Simulation summary

According to r2SCAN meta-GGA, VMoIr2 (P4/mmm) has a field gradient Vzz (V) of 1.71 ×10²¹ V/m², a field gradient's asymmetry (V) of 0.00, a quadrupole coupling size (V) of 2.15 MHz and a highest NQR line (V) of 0.460 MHz. According to r2SCAN+rVV10, CsSrSbBr6 (P312) has a nearest neighbours (Sb–Br) of 2.82 Å, a nearest neighbours (Sr–Br) of 3.03 Å and a nearest neighbours (Cs–Br) of 3.55 Å. According to r2SCAN+U, Y4Ni3MnO12 (P-1) has a bulk over shear modulus of 2.12, a longitudinal sound speed of 7.22 km/s, a transverse sound speed of 3.88 km/s, a mean sound speed of 4.34 km/s, a Debye temperature of 585 K and a minimum lattice thermal conductivity of 1.7 W/(m K). At the r2SCAN meta-GGA level, Sc6C2NSe3 (C2/m) shows an electrons per atom (filled shells, Se 4p) of 4.7 and a band centre from the Fermi level (filled shells, Se 4p) of -4.26 eV. At the r2SCAN meta-GGA level, the Mössbauer signal from 119Sn nuclei in L21 ScPt2Sn shows an isomer shift against CaSnO3 or SnO2 (Sn) of 1.41 mm/s and a quadrupole splitting (Sn) of 0.00 mm/s. According to r2SCAN+rVV10 shifted to the HSE06 gap, Rb2HfAs2S6 (P-3) has a theoretical onset above band gap of 0.06 eV, an onset of direct absorption at 10 per μm of 2.77 eV, a direct absorption at 589 nm of 0.00 per μm and an efficiency of an ideal solar cell 0.5 μm thick by direct absorption of 8.4 %. According to r2SCAN shifted to the HSE06 gap, In2ZrF11 (Ibam) has a refractive index at long wavelengths of 1.59, an electronic permittivity of 2.54, a refractive index at 589 nm of 1.65, a birefringence at long wavelengths of 0.274, a birefringence at 589 nm of 0.377 and a Abbe number of 10. At the r2SCAN+rVV10 level, La3Sb2Te (Immm) shows a formation energy of -1.7 eV per atom. According to r2SCAN+U, Ba3SrCo4O12 (Pmm2) has a Curie Weiss temperature of 153 K. At the r2SCAN meta-GGA level, Zn4Ta2O9 (P-3c1) shows a mean Bader charge (Zn) of 1.39 e, a mean Bader charge (Ta) of 2.97 e and a mean Bader charge (O) of -1.28 e. According to r2SCAN meta-GGA, LaNiGaN (P4/nmm) has a plasma frequency of 3.81 eV, a rms Fermi velocity of 5.16 ×10⁵ m/s, a resistivity times mean free path of 18.2 ×10⁻¹⁶ Ω m², a lowest plasma frequency of 3.22 eV, a highest plasma frequency of 4.08 eV and a resistivity times mean free path along best axis of 16.3 ×10⁻¹⁶ Ω m². At the r2SCAN meta-GGA level, Ni3In2Sn (P6/mmm) shows a resistivity times mean free path along worst axis of 17.7 ×10⁻¹⁶ Ω m².